First-principles data

Crystal, Case, Theory, Remark, "F 1s BE (vs. E_vac of the adsorbate-free surface, one-point calibration to experiment) [eV]"
amorphous HfO2 with a surface OH density of 6.7 nm⁻², "F atom (bonded to S; F-S 1.66 Å) of intact adsorbed SF4, adsorbate coverage of 0.84 per nm²", PBEsol ΔSCF on r²SCAN+rVV10 geometries, "its lab check passed, but had no case like this; one small patch, and a learned potential made the glass", 691.42